Ca5Sm2Rh in P-6m2, non-spin-polarized; DFT-r2SCAN; E_form: -0.1 eV/atom
Pb4AsP3 in P-3; r²SCAN+rVV10; E_form: -0.1 eV/atom
TaW in Cmmm; DFT-r2SCAN; E_form: -0.1 eV/atom
TbIr4B4 in P4_2/n; r²SCAN+rVV10; E_form: -0.6 eV/atom
Nb2In2N in P6_3/mmc; DFT-r2SCAN; E_form: -0.5 eV/atom
SiSeS in Pna21; DFT-r2SCAN; E_form: -0.6 eV/atom
Re4Os4Ge13 in C2/c; DFT-r2SCAN; E_form: 0.0 eV/atom
SnGeTe2 in Cm; DFT-r2SCAN; E_form: -0.1 eV/atom
ScIrSeS2 in Pnma; DFT-r2SCAN; E_form: -1.2 eV/atom
Y2NS in R-3m; DFT-r2SCAN; E_form: -2.1 eV/atom
monoclinic LaTaO4 in P21/c; DFT-HSE06; E_form: -3.4 eV/atom
CuAgP4 in Pc; DFT-r2SCAN; E_form: -0.1 eV/atom